According to r2SCAN meta-GGA, monoclinic Cu2HgGeSe3S [Cm, monoclinic] (at 300 K) has a κph ∥ a of 1.7 W/m-K, a b-direction phonon thermal conductivity kph of 1.7 W/m-K and a κL,c of 1.5 W/m-K.
According to r²SCAN with spin–orbit coupling, holes in AgMg2F5 [Cmcm] has a S at carrier concentration 1e+18 cm⁻³ and T = 300 K of 750 uV/K, a S at carrier concentration 1e+19 cm⁻³ and T = 300 K of 552 uV/K, a S at carrier concentration 1e+20 cm⁻³ and T = 300 K of 354 uV/K and a S at carrier concentration 1e+21 cm⁻³ and T = 300 K of 159 uV/K.